transition-state theory on rev-vdW-DF2//r2SCAN+rVV10 predicts that the reaction [C3H4F3S]* + MoCl5 → Cl* + [C3H4F3S]MoCl4 at a full inhibitor layer of CF3C2H4SH (bound by CF3C2H4SH + OH* → C3H4SF3* + H2O; 2.7 per nm²), less one molecule per cell, on amorphous Al2O3 with 7.2 OH per nm² (1.11 nm² cell, gas at 10 Pa) (remark: not checked against measurements; from a constrained structure, not a true saddle; one patch of a glass that a learned potential made; the products lie above the transition state; the slab has a lower form; with estimated vibrations) has an activation energy for reaction out of the adsorbed state from the Arrhenius equation at 400 °C of 0.59 eV, a log k (base 10, k in s⁻¹) for the surface reaction from the adsorbed state at 400 °C of 8.8 and a log10 γ (γ = reaction probability per collision) at 400 °C of 0.0.
transition-state theory on optB88-vdW//r2SCAN+rVV10 predicts that the reaction O-H* + Hf(NO3)4 → O-Hf(NO3)3* + HNO3 on amorphous SiO2 with 4.1 OH per nm² (1.45 nm² cell, gas at 10 Pa) (remark: r2SCAN+rVV10 missed its lab check on sticking probabilities; one patch of a glass that a learned potential made; the slab has a lower form) has an activation energy for reaction out of the adsorbed state from the Arrhenius equation at 250 °C of 1.21 eV, a log k (base 10, k in s⁻¹) for the surface reaction from the adsorbed state at 250 °C of 2.9, a log10 of the reverse rate constant in s⁻¹ at 250 °C of 8.1 and a log10 γ (γ = reaction probability per collision) at 250 °C of -2.4.
transition-state theory on r2SCAN+rVV10 predicts that the reaction toluidine → toluidine* (which only swaps a proton with the surface; toluidine = p-toluidine) on a-HfO₂ slab with 6.7 surface OH per nm² (supercell area 1.19 nm², p_gas = 10 Pa) (remark: this method missed its lab check on sticking probabilities; one patch of a glass that a learned potential made; the step only swaps a proton, and leaves the molecule whole) has an activation energy for reaction out of the adsorbed state from the Arrhenius equation at 250 °C of 1.15 eV, a log10 of the pre-exponential factor for the reaction from the adsorbed state in s⁻¹ at 250 °C of 13.1, a log k (base 10, k in s⁻¹) for the surface reaction from the adsorbed state at 250 °C of 2.0 and a log10 of forward reaction events per site per second at 250 °C, disregarding the reverse reaction of 1.2.
transition-state theory on optB88-vdW//r2SCAN+rVV10 predicts that the reaction Hthd → thd* + H* (by O-H scission, with the H going to the surface's N; Hthd = 2,2,6,6-tetramethyl-3,5-heptanedione (enol)) on clean TiN(100) surface (supercell area 1.78 nm², p_gas = 10 Pa) (remark: r2SCAN+rVV10 missed its lab check on sticking probabilities; a structure isn't fully relaxed; the path was followed in a higher electronic state) has an activation energy for reaction out of the adsorbed state from the Arrhenius equation at 250 °C of 0.86 eV, a log k (base 10, k in s⁻¹) for the surface reaction from the adsorbed state at 250 °C of 6.1, a log10 of the reverse rate constant in s⁻¹ at 250 °C of 7.1 and a log10 of forward reaction events per site per second at 250 °C, disregarding the reverse reaction of 4.2.
transition-state theory on optB88-vdW//r2SCAN+rVV10 predicts that the reaction Ru(EtCp)2 → Ru(EtCp)* + EtCp* (Ru(EtCp)2 = bis(ethylcyclopentadienyl)ruthenium) at a full inhibitor layer of (dimethylamino)trimethylsilane (bound by SiMe3(NMe2) → SiC5H14N* + ½ H2; 2.0 per nm²), less one molecule per cell, on pristine Co(0001) (supercell area 1.47 nm², p_gas = 10 Pa) (remark: not checked against measurements; from a constrained structure, not a true saddle; with estimated vibrations) has an activation energy for reaction out of the adsorbed state from the Arrhenius equation at 250 °C of 1.11 eV, a log k (base 10, k in s⁻¹) for the surface reaction from the adsorbed state at 250 °C of 2.4, a log10 of the reverse rate constant in s⁻¹ at 250 °C of -2.4 and a log10 of forward reaction events per site per second at 250 °C, disregarding the reverse reaction of 1.6.
transition-state theory on r2SCAN+rVV10 predicts that the reaction HfI4 → HfI3* + I* at a full inhibitor layer of pyridine (bound by pyridine → C5H4N* + ½ H2; 4.7 per nm²), less one molecule per cell, on pristine W(110) (supercell area 1.48 nm², p_gas = 10 Pa) (remark: not checked against measurements; from a constrained structure, not a true saddle; the inhibitors move aside, over an unknown barrier; the rate leaves out the wait in a deeper state, so may be far too fast; the top may be a constrained point on the way into the layer; with estimated vibrations) has an activation energy for reaction out of the adsorbed state from the Arrhenius equation at 250 °C of 0.26 eV, a log10 of the pre-exponential factor for the reaction from the adsorbed state in s⁻¹ at 250 °C of 12.2, a log k (base 10, k in s⁻¹) for the surface reaction from the adsorbed state at 250 °C of 9.8, a log10 of the reverse rate constant in s⁻¹ at 250 °C of -8.3 and a log10 γ (γ = reaction probability per collision) at 250 °C of 0.0.
transition-state theory on optB88-vdW//r2SCAN+rVV10 predicts that the reaction [C5H7O2]* + HfCp2Cl2 → Cl* + [C5H7O2]Hf(C5H5)2Cl* (HfCp2Cl2 = dichlorobis(cyclopentadienyl)hafnium) at a full inhibitor layer of acetylacetone (enol) (bound by Hacac → C5H7O2* + ½ H2; 2.5 per nm²) on pristine Ru(0001) (supercell area 1.57 nm², p_gas = 10 Pa) (remark: not checked against measurements; an unconfirmed saddle; with estimated vibrations) has an activation energy for reaction out of the adsorbed state from the Arrhenius equation at 250 °C of 0.98 eV, a log k (base 10, k in s⁻¹) for the surface reaction from the adsorbed state at 250 °C of 2.2, a log10 of the reverse rate constant in s⁻¹ at 250 °C of 0.4 and a log10 of forward reaction events per site per second at 250 °C, disregarding the reverse reaction of -1.7.
transition-state theory on optB88-vdW//r2SCAN+rVV10 gives the reaction HfCp(OMe)3 → C8H13HfO3* + H* (by C-H scission; HfCp(OMe)3 = (cyclopentadienyl)trimethoxohafnium) on pristine Mo(110) (supercell area 1.12 nm², p_gas = 10 Pa) (remark: r2SCAN+rVV10 missed its lab check on sticking probabilities) an activation energy for reaction out of the adsorbed state from the Arrhenius equation at 250 °C of 0.44 eV, a log k (base 10, k in s⁻¹) for the surface reaction from the adsorbed state at 250 °C of 8.2, a log10 of the reverse rate constant in s⁻¹ at 250 °C of 5.4 and a log10 γ (γ = reaction probability per collision) at 250 °C of 0.0.
transition-state theory on optB88-vdW//r2SCAN+rVV10 gives the reaction [C4H9O3P]H* + HfCl4 → [C4H9O3P]HfCl3* + HCl at a full inhibitor layer of butylphosphonic acid (bound by BuPO3H2 → PC4H10O3* + H*; 3.8 per nm²) on bare C54-phase TiSi₂(001) (supercell area 1.57 nm², p_gas = 10 Pa) (remark: not checked against measurements; the slab has a lower form; with estimated vibrations) an activation energy for reaction out of the adsorbed state from the Arrhenius equation at 250 °C of 0.61 eV, a log k (base 10, k in s⁻¹) for the surface reaction from the adsorbed state at 250 °C of 7.2 and a log10 γ (γ = reaction probability per collision) at 250 °C of 0.0.
transition-state theory on rev-vdW-DF2//r2SCAN+rVV10 gives the reaction [C2H3O2]* + Hf(NMe2)4 → NMe2* + [C2H3O2]Hf(NMe2)3* (Hf(NMe2)4 = tetrakis(dimethylamido)hafnium) at a full inhibitor layer of acetic acid (bound by AcOH + OH* → C2H3O2* + H2O; 5.6 per nm²) on native copper oxide modeled as Cu₂O(100) with 5.6 bridging OH nm⁻² (supercell area 1.43 nm², p_gas = 10 Pa) (remark: not checked against measurements; an unconfirmed saddle; with estimated vibrations) an activation energy for reaction out of the adsorbed state from the Arrhenius equation at 250 °C of 1.58 eV, a log k (base 10, k in s⁻¹) for the surface reaction from the adsorbed state at 250 °C of -2.1 and a log10 of forward reaction events per site per second at 250 °C, disregarding the reverse reaction of -20.0.
transition-state theory on ωB97M-V//r2SCAN+rVV10 predicts that the reaction Ru(tmm)(CO)3 → Ru(tmm)(CO)2* + CO (Ru(tmm)(CO)3 = tricarbonyl(trimethylenemethane)ruthenium) at a full inhibitor layer of acetylacetone (enol) (bound by Hacac + OH* → C5H7O2* + H2O; 3.1 per nm²), less one molecule per cell, on a-Ta₂O₅ slab with 4.7 surface OH per nm² (supercell area 1.27 nm², p_gas = 10 Pa) (remark: not checked against measurements; an unconfirmed saddle; one patch of a glass that a learned potential made; the slab has a lower form; with estimated vibrations) has an activation energy for reaction out of the adsorbed state from the Arrhenius equation at 250 °C of 1.45 eV, a log k (base 10, k in s⁻¹) for the surface reaction from the adsorbed state at 250 °C of 0.2, a log10 of the reverse rate constant in s⁻¹ at 250 °C of 10.4 and a log10 γ (γ = reaction probability per collision) at 250 °C of -9.9.
transition-state theory on ωB97M-V//r2SCAN+rVV10 predicts that the reaction N-H* + SiH2I2 → N-SiH2I* + HI on a-Si₃N₄ with 4.3 NH₂/nm² and 4.3 NH/nm² (supercell area 1.16 nm², p_gas = 10 Pa) (remark: r2SCAN+rVV10 missed its lab check on sticking probabilities; its edge-sharing tetrahedra may be unusually reactive; one patch of a glass that a learned potential made; the adsorbed molecule has a nearly broken bond; the slab has a lower form) has an activation energy for reaction out of the adsorbed state from the Arrhenius equation at 250 °C of 0.51 eV and a log k (base 10, k in s⁻¹) for the surface reaction from the adsorbed state at 250 °C of 6.8.
transition-state theory on r2SCAN+rVV10 predicts that the reaction Ru(EtCp)2 → C14H17Ru* + H* (by C-H scission; Ru(EtCp)2 = bis(ethylcyclopentadienyl)ruthenium) at a full inhibitor layer of trichloro(propyl)silane (bound by Si(nPr)Cl3 → SiC3H7Cl2* + Cl*; 2.0 per nm²) on pristine Cu(111) (supercell area 1.48 nm², p_gas = 10 Pa) (remark: not checked against measurements; an unconfirmed saddle; the inhibitors move aside, over an unknown barrier; with estimated vibrations) has an activation energy for reaction out of the adsorbed state from the Arrhenius equation at 250 °C of 1.27 eV, a log10 of the pre-exponential factor for the reaction from the adsorbed state in s⁻¹ at 250 °C of 13.9, a log k (base 10, k in s⁻¹) for the surface reaction from the adsorbed state at 250 °C of 1.7, a log10 of the reverse rate constant in s⁻¹ at 250 °C of 10.4 and a log10 γ (γ = reaction probability per collision) at 250 °C of -9.5.
transition-state theory on rev-vdW-DF2//r2SCAN+rVV10 gives the reaction SiMe3(NMe2) → C5H14NSi* + H* (by C-H scission; SiMe3(NMe2) = (dimethylamino)trimethylsilane) on bare Pt(111) (1.07 nm² cell, gas at 10 Pa) (remark: this method missed its lab check on sticking probabilities; its electronic state is in doubt) an activation energy for reaction out of the adsorbed state from the Arrhenius equation at 250 °C of 0.51 eV, a log k (base 10, k in s⁻¹) for the surface reaction from the adsorbed state at 250 °C of 6.8, a log10 of the reverse rate constant in s⁻¹ at 250 °C of 4.8 and a log10 γ (γ = reaction probability per collision) at 250 °C of -1.0.
transition-state theory on r2SCAN+rVV10 predicts that the reaction O-H* + Hf(NMe2)4 → O-Hf(NMe2)3* + HNMe2 (Hf(NMe2)4 = tetrakis(dimethylamido)hafnium) on a-InGaZnO₄ slab with 6.9 surface OH per nm² (supercell area 1.16 nm², p_gas = 10 Pa) (remark: this method missed its lab check on sticking probabilities; a lower path may exist; a lower, reacted state exists; one patch of a glass that a learned potential made; the slab has a lower form) has an activation energy for reaction out of the adsorbed state from the Arrhenius equation at 250 °C of 0.77 eV, a log10 of the pre-exponential factor for the reaction from the adsorbed state in s⁻¹ at 250 °C of 13.4, a log k (base 10, k in s⁻¹) for the surface reaction from the adsorbed state at 250 °C of 6.0, a log10 of the reverse rate constant in s⁻¹ at 250 °C of 5.7 and a log10 γ (γ = reaction probability per collision) at 250 °C of 0.0.
transition-state theory on optB88-vdW//r2SCAN+rVV10 predicts that the reaction O-H* + TiCl4 → O-TiCl3* + HCl at a full inhibitor layer of aniline (bound by aniline + OH* → C6H6N* + H2O; 2.7 per nm²), less one molecule per cell, on a-TiO₂ slab with 4.1 surface OH per nm² (supercell area 1.46 nm², p_gas = 10 Pa) (remark: not checked against measurements; one patch of a glass that a learned potential made; with estimated vibrations) has an activation energy for reaction out of the adsorbed state from the Arrhenius equation at 250 °C of 0.94 eV, a log k (base 10, k in s⁻¹) for the surface reaction from the adsorbed state at 250 °C of 4.0, a log10 of the reverse rate constant in s⁻¹ at 250 °C of 11.3, an EA (Arrhenius) for volatile product desorption at 250 °C of 0.32 eV, a log10 k_des (k_des in s⁻¹) for the gaseous product at 250 °C of 12.1 and a log10 γ (γ = reaction probability per collision) at 250 °C of 0.0.
transition-state theory on ωB97M-V//r2SCAN+rVV10 gives the reaction O-H* + Ru(tmm)(CO)3 → O-Ru(CO)3(tmm·H)* (Ru(tmm)(CO)3 = tricarbonyl(trimethylenemethane)ruthenium) at a full inhibitor layer of butanal (bound by butanal + H* → C4H9O*; 3.0 per nm²), less one molecule per cell, on hydroxylated m-ZrO₂(1̄11) with 4.5 bridging OH/nm² (supercell area 1.33 nm², p_gas = 10 Pa) (remark: not checked against measurements; from a constrained structure, not a true saddle; the true top may be higher; with estimated vibrations) an activation energy for reaction out of the adsorbed state from the Arrhenius equation at 250 °C of 1.38 eV, a log k (base 10, k in s⁻¹) for the surface reaction from the adsorbed state at 250 °C of 0.7, a log10 of the reverse rate constant in s⁻¹ at 250 °C of 4.1 and a log10 of forward reaction events per site per second at 250 °C, disregarding the reverse reaction of -3.6.